First-principles data

| compound | case | method | remark | ²⁷Al Fermi contact coupling A_iso [MHz] | b(²⁷Al) = (A∥ − A_iso)/2 [MHz] |
|---|---|---|---|---|---|
| wurtzite AlN | Ca(Al)–V(N) pair, charge +1, spin 1/2, about Cs symmetry, nucleus: Al with 3 N at 1.82 to 1.84 Å, 3.75 Å from the atom with the most spin | PBEsol on HSE06 geometries | the isotropic part lacks core polarization | -2.26 | 2.54 |